Compound	Space group	Case	Theory	Remark	Surface energy [J m-2]
WRh2	Pnma	(010) surface, 8.7 Å film	DFT (r2SCAN)	-	2.7
Pd₃Co(1 0 0)	I4/mmm, #139	5.7 Å slab	MEAM (force field)	-	1.9
AuSbTe(1 1 0)	C2/c, #15	4.2 Å slab	DFT (r2SCAN)	-	0.1
ReLiO₃(112̄0)	R3c, #161	10.1 Å slab	PET-OMat-S (machine-learned potential)	-	1.1
Cu₉Ag(0 1 0)	C2/m, #12	7.2 Å slab	DFT (PBEsol)	-	1.7
MgLaPt4Al2	R-3m	(11-20) surface, 4.3 Å film	DFT (r2SCAN)	-	1.4
CuPd₃(3 1 1)	Pm3̄m, #221	11.5 Å slab	hybrid DFT (HSE06)	doubtful: it includes the strain energy of another functional's geometry	1.6
MnZrP(0 1 0)	Pnma, #62	5.4 Å slab	DFT (PBEsol)	-	2.5
ZnCaPH(112̄0)	P6₃mc, #186	6.0 Å slab	r2SCAN+rVV10	-	1.0
ZnMnCr₂F₈(1 0 0)	C2/m, #12	10.2 Å slab	MACE-MPA-0 (machine-learned potential)	not the ground state	0.4
CuLaS₂(112̄0)	P3m1, #156	8.1 Å slab	HSE12	doubtful: it includes the strain energy of another functional's geometry	0.5
Sc₄BBrCl₄(0 1 0)	C2/m, #12	3.6 Å slab	HSEsol	doubtful: it includes the strain energy of another functional's geometry	0.8
CuAgCo₂(112̄0)	R3̄m, #166	7.7 Å slab	DFT (r2SCAN)	-	1.4
YNbSi	P4/nmm	(100) surface, 11.9 Å film	r2SCAN+D3(BJ)	-	2.1
GaZrSe(1 0 0)	P4/nmm, #129	9.1 Å slab	DFT (PBEsol)	-	1.5
KHS	Cmcm	(100) surface, 7.0 Å film	SevenNet-l3i5 (machine-learned potential)	-	0.2